- SrCaGa4O8 in P21/c: the study of doping limits (r2SCAN, against HSE06's band edges) n-type doping limit below the conduction-band bottom -0.10 eV
- In3CdAsTe4 in #1: the study of doping limits (r2SCAN+rVV10, against HSE06's band edges) n-type doping limit below the conduction-band bottom 0.04 eV, p-type doping limit above the valence-band top 0.64 eV
- LiNbO3 (lithium niobate) in #62: the study of doping limits (r2SCAN, against HSE06's band edges) n-type doping limit below the conduction-band bottom -0.10 eV
- CaTm2Te4 in P2/m: the study of doping limits (r2SCAN+rVV10, against HSE06's band edges) n-type doping limit below the conduction-band bottom -0.47 eV, p-type doping limit above the valence-band top 0.22 eV, lower doping limit -0.47 eV
- Bi2O2Se in I4/mmm: the study of doping limits (r2SCAN, against HSE06's band edges) n-type doping limit below the conduction-band bottom -0.46 eV, p-type doping limit above the valence-band top 0.20 eV
- Al2Cu2Te3Se in #5: the study of doping limits (r2SCAN, against HSE06's band edges) n-type doping limit below the conduction-band bottom 1.116 eV, p-type doping limit above the valence-band top -0.21 eV
- β-silver molybdate: the study of doping limits (r2SCAN, against HSE06's band edges) n-type doping limit below the conduction-band bottom 1.63 eV
- potassium tetrasilicate wadeite: the study of doping limits (r2SCAN, against HSE06's band edges) n-type doping limit below the conduction-band bottom 1.34 eV, p-type doping limit above the valence-band top 0.11 eV
- SnIn2CdAs4 in #121: the study of doping limits (r2SCAN, against HSE06's band edges) n-type doping limit below the conduction-band bottom -0.682 eV, p-type doping limit above the valence-band top 0.20 eV
- SnMgK2Te4 in #121: the study of doping limits (r2SCAN, against HSE06's band edges) n-type doping limit below the conduction-band bottom 0.02 eV
- CaScGaO4 in R3m: the study of doping limits (r2SCAN, against HSE06's band edges) n-type doping limit below the conduction-band bottom 1.08 eV, p-type doping limit above the valence-band top 3.74 eV
- Cu2InBS4 in I-4: the study of doping limits (r2SCAN, against HSE06's band edges) n-type doping limit below the conduction-band bottom 1.19 eV, p-type doping limit above the valence-band top -0.11 eV
- InHgCuTe3 in #8: the study of doping limits (r2SCAN+rVV10, against HSE06's band edges) n-type doping limit below the conduction-band bottom 0.13 eV, p-type doping limit above the valence-band top -0.05 eV
- BaLiP in #194: the study of doping limits (r2SCAN+rVV10, against HSE06's band edges) n-type doping limit below the conduction-band bottom -0.24 eV, p-type doping limit above the valence-band top -0.24 eV, lower doping limit -0.24 eV
- Y2Ba3O6 in #139: the study of doping limits (r2SCAN, against HSE06's band edges) n-type doping limit below the conduction-band bottom 0.42 eV, p-type doping limit above the valence-band top 0.80 eV
- In2SiS3 in #2: the study of doping limits (r2SCAN+rVV10, against HSE06's band edges) n-type doping limit below the conduction-band bottom 1.05 eV